Crystal, Space group, Functional, Result
Y8Zn2Ga, C2/m, DFT (r2SCAN), number of 4p electrons per gallium atom in filled states 2.6; barycentre of the filled part of the Ga 4p band referenced to the Fermi energy -1.87 eV
Sn₃GaBa₃, C2/m, DFT (r2SCAN), number of 5s electrons per tin atom in filled states 1.6; barycentre of the filled part of the Sn 5s band referenced to the Fermi energy -7.09 eV; number of 5p electrons per tin atom in filled states 3.4; barycentre of the filled part of the Sn 5p band referenced to the Fermi energy -1.90 eV
Tutton salt K₂Cu(SO₄)₂·6H₂O, -, r2SCAN+U, number of 3p electrons per sulfur atom in filled states 1.2; centre of gravity of the occupied S 3p states with respect to the top of the valence band -5.95 eV; number of 2p electrons per oxygen atom in filled states 5.0; centre of gravity of the occupied O 2p states with respect to the top of the valence band -3.33 eV
C₁₈H₂₀Au₂N₈, P1̄, r2SCAN+rVV10, number of 1s electrons per hydrogen atom in filled states 0.6; centre of gravity of the occupied H 1s states with respect to the top of the valence band -5.43 eV
ordered LaMg₀.₅Zn₁.₅Ag₂, P4̄m2, DFT (r2SCAN), number of 5d electrons per lanthanum atom in filled states 2.5; barycentre of the filled part of the La 5d band referenced to the Fermi energy -1.93 eV; number of 4f electrons per lanthanum atom in filled states 0.2; barycentre of the filled part of the La 4f band referenced to the Fermi energy -1.49 eV; number of 4d electrons per silver atom in filled states 9.8; barycentre of the filled part of the Ag 4d band referenced to the Fermi energy -5.18 eV
Bi₄Po₃Se₃, Cm, r2SCAN+rVV10, number of 6s electrons per bismuth atom in filled states 2.0; centre of gravity of the occupied Bi 6s states with respect to the top of the valence band -10.73 eV; number of 6p electrons per bismuth atom in filled states 2.5; number of 6p electrons per polonium atom in filled states 4.2; centre of gravity of the occupied Po 6p states with respect to the top of the valence band -2.28 eV; number of 4p electrons per selenium atom in filled states 4.6
AlNi₁₂Ge₃, P4/mmm, DFT (r2SCAN), number of 4p electrons per germanium atom in filled states 3.0; barycentre of the filled part of the Ge 4p band referenced to the Fermi energy -4.97 eV
Sc₂Ba₂O₅, Pnma, DFT (r2SCAN), number of 5p electrons per barium atom in filled states 5.9; centre of gravity of the occupied Ba 5p states with respect to the top of the valence band -10.50 eV; number of 3d electrons per scandium atom in filled states 1.3; centre of gravity of the occupied Sc 3d states with respect to the top of the valence band -2.10 eV; number of 2p electrons per oxygen atom in filled states 5.2; centre of gravity of the occupied O 2p states with respect to the top of the valence band -1.60 eV
Ga₂Nb₂Y, I4/mmm, DFT (r2SCAN), number of 4p electrons per gallium atom in filled states 2.3; barycentre of the filled part of the Ga 4p band referenced to the Fermi energy -2.06 eV
Rh₅RuV₆, P2/m, DFT (r2SCAN), number of 3d electrons per vanadium atom in filled states 3.8; barycentre of the filled part of the V 3d band referenced to the Fermi energy -2.09 eV; number of 4d electrons per ruthenium atom in filled states 7.3; barycentre of the filled part of the Ru 4d band referenced to the Fermi energy -2.98 eV; number of 4d electrons per rhodium atom in filled states 8.2; barycentre of the filled part of the Rh 4d band referenced to the Fermi energy -3.27 eV
Rh₂Ba₆AsI₃, C2/m, r2SCAN+rVV10, number of 4p electrons per arsenic atom in filled states 4.9; centre of gravity of the occupied As 4p states with respect to the top of the valence band -0.71 eV; number of 5p electrons per iodine atom in filled states 5.7; centre of gravity of the occupied I 5p states with respect to the top of the valence band -3.62 eV
U₂Pb₃Se₈, C2/m, r2SCAN+rVV10, number of 6s electrons per lead atom in filled states 1.9; centre of gravity of the occupied Pb 6s states with respect to the top of the valence band -6.96 eV; number of 6p electrons per lead atom in filled states 1.6; number of 6d electrons per uranium atom in filled states 2.6; number of 5f electrons per uranium atom in filled states 2.8; centre of gravity of the occupied U 5f states with respect to the top of the valence band -0.91 eV
Ti₂OF₅, P3₂21, r2SCAN+U, number of 3d electrons per titanium atom in filled states 1.9; centre of gravity of the occupied Ti 3d states with respect to the top of the valence band -5.21 eV; number of 2p electrons per oxygen atom in filled states 4.7; centre of gravity of the occupied O 2p states with respect to the top of the valence band -4.57 eV; number of 2p electrons per fluorine atom in filled states 5.6; centre of gravity of the occupied F 2p states with respect to the top of the valence band -6.46 eV
β-FeP₄, -, DFT (r2SCAN), number of 3d electrons per iron atom in filled states 7.1; centre of gravity of the occupied Fe 3d states with respect to the top of the valence band -1.70 eV; number of 3p electrons per phosphorus atom in filled states 3.4; centre of gravity of the occupied P 3p states with respect to the top of the valence band -4.68 eV
FeRbTeO₆, P312, r2SCAN+U, number of 5p electrons per tellurium atom in filled states 1.2; centre of gravity of the occupied Te 5p states with respect to the top of the valence band -4.57 eV; number of 2p electrons per oxygen atom in filled states 4.9; centre of gravity of the occupied O 2p states with respect to the top of the valence band -1.89 eV
GaIr₂LaCa, Imm2, DFT (r2SCAN), number of 4s electrons per gallium atom in filled states 1.3; barycentre of the filled part of the Ga 4s band referenced to the Fermi energy -6.94 eV; number of 4p electrons per gallium atom in filled states 2.2; barycentre of the filled part of the Ga 4p band referenced to the Fermi energy -3.17 eV
BiPtMg₄, C2/c, DFT (r2SCAN), number of 5d electrons per platinum atom in filled states 9.4; barycentre of the filled part of the Pt 5d band referenced to the Fermi energy -3.73 eV; number of 6s electrons per bismuth atom in filled states 1.9; barycentre of the filled part of the Bi 6s band referenced to the Fermi energy -11.47 eV; number of 6p electrons per bismuth atom in filled states 4.7; barycentre of the filled part of the Bi 6p band referenced to the Fermi energy -3.04 eV
MnPb₂TeO₆, Fm3̄m, r2SCAN+U, number of 5s electrons per tellurium atom in filled states 0.7; centre of gravity of the occupied Te 5s states with respect to the top of the valence band -10.90 eV; number of 5p electrons per tellurium atom in filled states 1.2; centre of gravity of the occupied Te 5p states with respect to the top of the valence band -7.02 eV; number of 2p electrons per oxygen atom in filled states 5.1; centre of gravity of the occupied O 2p states with respect to the top of the valence band -3.82 eV
AgScLa, P4/nmm, DFT (r2SCAN), number of 5d electrons per lanthanum atom in filled states 2.4; barycentre of the filled part of the La 5d band referenced to the Fermi energy -1.02 eV; number of 4f electrons per lanthanum atom in filled states 0.1; barycentre of the filled part of the La 4f band referenced to the Fermi energy -1.18 eV; number of 3d electrons per scandium atom in filled states 1.8; barycentre of the filled part of the Sc 3d band referenced to the Fermi energy -1.17 eV
IrZr₃Hf₃Sb₂, P6̄2m, DFT (r2SCAN), number of 5s electrons per antimony atom in filled states 1.4; barycentre of the filled part of the Sb 5s band referenced to the Fermi energy -10.33 eV; number of 5p electrons per antimony atom in filled states 3.6; barycentre of the filled part of the Sb 5p band referenced to the Fermi energy -3.71 eV
AuPd₂Ba, R3̄m, DFT (r2SCAN), number of 5p electrons per barium atom in filled states 6.0; barycentre of the filled part of the Ba 5p band referenced to the Fermi energy -13.73 eV; number of 4d electrons per palladium atom in filled states 9.5; barycentre of the filled part of the Pd 4d band referenced to the Fermi energy -2.45 eV; number of 5d electrons per gold atom in filled states 9.7; barycentre of the filled part of the Au 5d band referenced to the Fermi energy -4.28 eV
C₃₀H₂₈N₂O₁₄Zn₃, P1̄, r2SCAN+rVV10, number of 2p electrons per nitrogen atom in filled states 3.0; centre of gravity of the occupied N 2p states with respect to the top of the valence band -6.38 eV; number of 1s electrons per hydrogen atom in filled states 0.6; centre of gravity of the occupied H 1s states with respect to the top of the valence band -6.00 eV; number of 3d electrons per zinc atom in filled states 10; centre of gravity of the occupied Zn 3d states with respect to the top of the valence band -4.60 eV
Ba2Mg3GaGe4, P-4m2, DFT (r2SCAN), number of 4s electrons per germanium atom in filled states 1.7; barycentre of the filled part of the Ge 4s band referenced to the Fermi energy -8.25 eV; number of 4p electrons per germanium atom in filled states 3.8; barycentre of the filled part of the Ge 4p band referenced to the Fermi energy -2.20 eV
PdCa₂O₃, Immm, DFT (r2SCAN), number of 4d electrons per palladium atom in filled states 8.5; centre of gravity of the occupied Pd 4d states with respect to the top of the valence band -2.88 eV; number of 2p electrons per oxygen atom in filled states 5.2; centre of gravity of the occupied O 2p states with respect to the top of the valence band -3.21 eV
LaAgC₂O₆, C2/c, DFT (r2SCAN), number of 4d electrons per silver atom in filled states 9.9; centre of gravity of the occupied Ag 4d states with respect to the top of the valence band -1.53 eV; number of 5d electrons per lanthanum atom in filled states 1.1; centre of gravity of the occupied La 5d states with respect to the top of the valence band -4.52 eV; number of 4f electrons per lanthanum atom in filled states 0.2; centre of gravity of the occupied La 4f states with respect to the top of the valence band -3.01 eV
CuDyPbSe₃, Pnma, DFT (r2SCAN), number of 6s electrons per lead atom in filled states 2.0; centre of gravity of the occupied Pb 6s states with respect to the top of the valence band -7.81 eV; number of 6p electrons per lead atom in filled states 1.5; number of 5d electrons per dysprosium atom in filled states 1.9; number of 3d electrons per copper atom in filled states 9.7; centre of gravity of the occupied Cu 3d states with respect to the top of the valence band -1.90 eV
Cu₂YGe, Cmcm, DFT (r2SCAN), number of 4d electrons per yttrium atom in filled states 2.3; barycentre of the filled part of the Y 4d band referenced to the Fermi energy -2.35 eV; number of 3d electrons per copper atom in filled states 9.7; barycentre of the filled part of the Cu 3d band referenced to the Fermi energy -3.01 eV; number of 4s electrons per germanium atom in filled states 1.4; barycentre of the filled part of the Ge 4s band referenced to the Fermi energy -8.75 eV
CrFeRb₂F₆, I4/mmm, r2SCAN+U, number of 2p electrons per fluorine atom in filled states 5.7; centre of gravity of the occupied F 2p states with respect to the top of the valence band -5.67 eV
IrTh₂I₂, C2/m, r2SCAN+rVV10, number of 6d electrons per thorium atom in filled states 2.6; barycentre of the filled part of the Th 6d band referenced to the Fermi energy -2.99 eV; number of 5f electrons per thorium atom in filled states 0.5; barycentre of the filled part of the Th 5f band referenced to the Fermi energy -2.63 eV; number of 5d electrons per iridium atom in filled states 7.8; barycentre of the filled part of the Ir 5d band referenced to the Fermi energy -3.38 eV
Ti₃FeCu₂S₈, R3̄m, DFT (r2SCAN), number of 3d electrons per copper atom in filled states 9.6; barycentre of the filled part of the Cu 3d band referenced to the Fermi energy -2.57 eV; number of 3d electrons per iron atom in filled states 6.2; barycentre of the filled part of the Fe 3d band referenced to the Fermi energy -4.14 eV; number of 3d electrons per titanium atom in filled states 2.6; barycentre of the filled part of the Ti 3d band referenced to the Fermi energy -3.48 eV
GdLaO₃, Pnma, DFT (r2SCAN), number of 5d electrons per lanthanum atom in filled states 1.2; centre of gravity of the occupied La 5d states with respect to the top of the valence band -1.90 eV; number of 4f electrons per lanthanum atom in filled states 0.2; centre of gravity of the occupied La 4f states with respect to the top of the valence band -1.13 eV; number of 5d electrons per gadolinium atom in filled states 1.2; centre of gravity of the occupied Gd 5d states with respect to the top of the valence band -2.02 eV
Be₄KSbO₇, P6₃mc, DFT (r2SCAN), number of 3p electrons per potassium atom in filled states 5.9; centre of gravity of the occupied K 3p states with respect to the top of the valence band -10.56 eV; number of 5s electrons per antimony atom in filled states 0.7; centre of gravity of the occupied Sb 5s states with respect to the top of the valence band -8.12 eV; number of 5p electrons per antimony atom in filled states 1.2; centre of gravity of the occupied Sb 5p states with respect to the top of the valence band -4.70 eV